With LAK, we obtain for Ca$_4$Cu$_3$AgTe$_4$F$_4$ (No. 121) (remark: doubtful: it includes the strain energy of another functional's geometry) an enthalpy of formation of -2.03 eV per atom.
Calculations on Pb$_3$SSe$_2$ (11$\bar{2}$0) (No. 164) (4.3 Å thick) with optB86b-vdW (remark: doubtful: it includes the strain energy of another functional's geometry) yield a surface energy per unit area of 0.40 J/m2.
Calculations on Sc$_3$Zn$_2$Ga (110) (No. 123) (4.7 Å thick) with r2SCAN yield a DOS within ~0.2 eV of E$_F$ of 1.199 states/eV per atom.
With HSE06, we obtain for the (110) surface of BaY4In5 (P4/mmm) (5.3 Å film) (remark: doubtful: it includes the strain energy of another functional's geometry) a surface energy per unit area of 0.79 J/m2.
Calculations on BaMg$_5$Al$_2$ (No. 71) with PBEsol yield a DOS within ~0.4 eV of E$_F$ of 0.438 states/eV per atom.
With HSE06, we obtain for the point defect Ta$_\text{Ga}$ in gallium monophosphide (substituted fraction x = 1/16) a calculated HOMO-LUMO gap of 1.175 eV, a total spin moment per cell of 2 Bohr magnetons and a largest local spin magnetic moment μ$_{spin}$ of 1.134 Bohr magnetons.
With HSE06+D3, we obtain for AsSBr (P21/m) a volume per atom of 26.2 Å³ per atom.
With r2SCAN, we obtain for the neutral point defect V$_\text{F}$ (3-fold site) in MgAgF$_4$ (No. 14) (vs. pure elements, 24 atoms/cell) an E$_f$ of 2.10 eV.
With PBEsol+DMFT, we obtain for MnNi$_2$Ga$_3$ (No. 123) a maximum PM-phase persistent d-shell moment of 2.876 Bohr magnetons and a largest instantaneous d-electron local moment of 3.201 Bohr magnetons.
Calculations on the point defect Sb$_\text{Bi}$ (6-fold site) in SrBi$_2$TiO$_6$ (No. 146) (substituted fraction x = 1/6) with HSE06 yield a cell length a of 5.845 Å, a lattice parameter c of 14.97 Å, an average bond length at the dopant site (6 nearest neighbors) of 2.350 Å and a change in average atomic volume of -2.073 %.
Calculations on the point defect N$_\text{C}$ in V$_3$AlC$_2$ (No. 194) (substituted fraction x = 1/16) with PET-OMat-S (machine-learned potential) yield a substitution energy of -1.05 eV.
Calculations on a slab model of the (010) surface of FrLi$_2$As (thickness t ≈ 14 Å (ordered-cell indices), Ag substitution at the outermost Li sites) with HSEsol yield a conduction band minimum below the vacuum level of 2.32 eV.
Calculations on the neutral point defect V$_\text{La}$ in LaF$_2$I (No. 166) (vs. pure elements, 32 atoms/cell) with rVV10 yield an E$_f$ of 9.89 eV.
With HSE06, we obtain for Hg$_2$ZnTe$_3$ (No. 119) a calculated E$_g$ of 0.51 eV.
Calculations on B substituting for C (next to 3 Mo and 3 Ta) in Ta2Mo5C3N4 (P-6m2) (16.7% B) with MS1 yield a DOS within ~0.4 eV of E$_F$ of 0.442 states/eV per atom.
With PBEsol, we obtain for Co4NiCu2 (R-3m) a cell length a of 2.462 Å, a lattice parameter c of 42.54 Å, a ρ of 9.404 g cm⁻³, an average nearest-neighbor distance ⟨d$_{NN}$⟩ of 2.432 Å and a minimum interatomic distance of 2.409 Å.
With PET-OMat-S+D3(BJ) (machine-learned potential), we obtain for a neutral Ga-on-Li antisite (site 2 of 2) in Li3AlGa2O6 (C2/m) (36-atom cell, from the pure elements) an E$_f$ of 5.68 eV.
With HSE06, we obtain for PtNi$_4$ (110) (No. 87) (4.0 Å thick) a DOS within ~0.2 eV of E$_F$ of 0.332 states/eV per atom, a spin polarization near E$_F$ of -32.49 % and a largest local spin magnetic moment μ$_{spin}$ of 1.046 Bohr magnetons.
With r2SCAN, we obtain for the point defect Ag$_\text{Pd}$ in CaMg$_8$Pd$_4$ (No. 12) (substituted fraction x = 1/8) a substitution energy of 1.08 eV.
With SevenNet-0 (machine-learned potential), we obtain for Zr3ZnO (Cmcm) a K$_0$ of 200 GPa.
Calculations on Nb2TiVS5O3 (Cm) with PBEsol yield a DOS within ~0.4 eV of E$_F$ of 0.428 states/eV per atom, a spin polarization near E$_F$ of 53.05 %, a shear modulus (VRH average) of 43.77 GPa, a VRH Young's modulus of 114.8 GPa, a highest Γ-point phonon frequency of the simulation cell of 693.9 1/cm and a largest local spin magnetic moment μ$_{spin}$ of 1.169 Bohr magnetons.
Calculations on La$_2$Co$_5$IrRh$_4$ (No. 12) with PBEsol yield a net magnetic moment μ of 0.66 μB per atom.
With LDA, we obtain for BaAg$_2$Al$_2$ (100) (No. 139) (8.9 Å thick) (remark: doubtful: it includes the strain energy of another functional's geometry) a surface energy per unit area of 1.01 J/m2.
Calculations on Cd$_2$HgZn$_3$Se$_6$ (No. 156) with RS-DDH yield a calculated largest gap near E$_F$ of 1.118 eV and a calculated HOMO-LUMO gap of 1.118 eV.
Calculations on W$_5$MoNi$_2$ (No. 115) with EAM (force field) yield a shear modulus (VRH average) of 111.2 GPa, a VRH Young's modulus of 291.7 GPa, an elastic stiffness c11 of 501.1 GPa, an elastic stiffness c12 of 138.7 GPa, an elastic stiffness c13 of 140.0 GPa and an elastic stiffness c33 of 482.1 GPa.
With HSE06, we obtain for the neutral point defect V$_\text{I}$ (site 4 of 4) in Pb$_2$AuI$_7$ (No. 2) (simulation box of 30 atoms) a calculated HOMO-LUMO gap of 0.000 eV.
Measurements on undoped CdS (sphalerite, F-43m) find a band gap of 2.4 eV. Calculations on the neutral point defect V$_\text{Cd}$ (site 1 of 2) in cadmium monosulfide (No. 186) (simulation box of 32 atoms) with r2SCAN yield a calculated largest gap near E$_F$ of 1.396 eV and a calculated HOMO-LUMO gap of 0.000 eV.
Calculations on Nb$_2$Mo$_2$O$_{11}$ (No. 166) with PBEsol (remark: doubtful) yield a directional harmonic mean hole mass ⟨1/m$_h$*⟩⁻¹ of 2.183 m₀.
With MACE-MPA-0 (machine-learned potential), we obtain for the point defect As$_\text{S}$ (site 3 of 3) in Cd$_6$S$_5$Se (No. 47) (substituted fraction x = 1/20) a substitution energy of 1.38 eV.
Calculations on Sr$_3$MoO$_6$ (No. 14) with r2SCAN yield a calculated largest gap near E$_F$ of 2.696 eV and a calculated HOMO-LUMO gap of 2.696 eV.
With r2SCAN, we obtain for the neutral point defect Al$_\text{Ta}$ in TaAl$_2$C$_2$ (No. 194) (vs. pure elements, 40 atoms/cell) (remark: doubtful: it includes the strain energy of another functional's geometry) an E$_f$ of 1.10 eV.
Calculations on the point defect Cd$_\text{Au}$ (6-fold site) in Ni$_2$AuIn$_2$ (No. 156) (substituted fraction x = 1/6) with r2SCAN yield a substitution energy of -0.15 eV.